PET-OMat-S (machine-learned potential) run on ordered Mg0.25Cd0.75S0.25Te0.75 [#160] (remark: without LO-TO splitting) finished: highest phonon wavenumber at q = 0 (without LO–TO splitting) = 271 cm⁻¹